Simulation summary

Q: What does HSE06 give for Ta3Nb3Pt2 (Pmm2)?
A: The DOS within ~0.2 eV of EF is 0.832 states/eV per atom, the modulus of rigidity (Hill average) is 105.1 GPa, the Young's modulus (Voigt–Reuss–Hill average) is 274.2 GPa, the polycrystalline Poisson's ratio ν (Hill average) is 0.305, the polycrystalline longitudinal sound velocity is 5.051 km/s and the aggregate shear-wave velocity VS is 2.677 km/s.

Q: What does MVS give for Ag8Ni (I4/mmm)?
A: The DOS within ~0.2 eV of EF is 0.322 states/eV per atom.

Task: estimate the MS-B86bl result for Cu4NiCd (P4/mmm) (on the lattice of Pt4NiCd).
Answer: DOS within ~0.2 eV of EF 0.467 states/eV per atom

Q: What does WC give for PtPd8 (I4/mmm)?
A: The DOS within ~0.2 eV of EF is 2.136 states/eV per atom.

Task: estimate the HSE03 result for Co2MnAl4 (I4mm) (remark: not the ground state; doubtful).
Answer: DOS within ~0.2 eV of EF 0.489 states/eV per atom

Task: estimate the LDA (VWN) result for Co2Al3 (P-3m1).
Answer: DOS within ~0.2 eV of EF 0.780 states/eV per atom

Task: estimate the PBEsol result for hcp Fe (+1.2% shear strain between [11-20] and [1-100]).
Answer: DOS within ~0.2 eV of EF 1.187 states/eV per atom, Fermi velocity averaged over the Fermi surface 3.674 10⁵ m/s, total energy per atom referenced to zero strain 0.911 meV per atom and σ_shear 2.450 GPa

Task: estimate the LDA result for Sc2InS (R-3m) (+3% uniaxial strain along [1-100], other dimensions held).
Answer: DOS within ~0.2 eV of EF 0.493 states/eV per atom, Fermi velocity averaged over the Fermi surface 3.976 10⁵ m/s, total energy per atom referenced to zero strain 8.080 meV per atom and uniaxial tensile stress (negative in compression) 4.222 GPa

Q: What does PBEsol+SOC give for FeRh7 (I4/mmm)?
A: The DOS within ~0.2 eV of EF is 1.312 states/eV per atom, the maximum local spin moment is 2.745 μ_B and the maximum absolute local orbital moment is 0.064 μ_B.

Q: What does vdW-DF-cx give for MnNi3Te2Se2 (Cmm2)?
A: The DOS within ~0.2 eV of EF is 0.575 states/eV per atom.

Task: estimate the LDA result for Zr2Si (P63/mmc).
Answer: DOS within ~0.2 eV of EF 0.425 states/eV per atom

Q: What does WC give for CrPd2Ag (P4/mmm) (at 16 GPa)?
A: The DOS within ~0.2 eV of EF is 0.740 states/eV per atom, the Fermi velocity averaged over the Fermi surface is 3.120 10⁵ m/s, the spin polarization around the Fermi energy is 80.42 % and the maximum local spin moment is 3.030 μ_B.

Task: estimate the r²SCAN result for Sc3BiN (Pm-3m).
Answer: DOS within ~0.2 eV of EF 0.795 states/eV per atom, modulus of rigidity (Hill average) 50.98 GPa, Young's modulus (Voigt–Reuss–Hill average) 132.1 GPa, elastic stiffness c11 171.4 GPa, elastic stiffness c12 75.49 GPa and elastic stiffness c44 53.11 GPa

Q: What does HSE06 give for Nb3Ru3Ga2 (R3m) (on the lattice of V3Ru3Ga2)?
A: The DOS within ~0.2 eV of EF is 0.468 states/eV per atom.

Task: estimate the OFR2 result for EuSe2 (P4/nmm).
Answer: DOS within ~0.2 eV of EF 1.475 states/eV per atom, spin polarization around the Fermi energy 88.84 % and maximum local spin moment 6.131 μ_B

Task: estimate the WC result for CuAl3 (Pm-3m).
Answer: DOS within ~0.2 eV of EF 0.366 states/eV per atom and Fermi velocity averaged over the Fermi surface 12.18 10⁵ m/s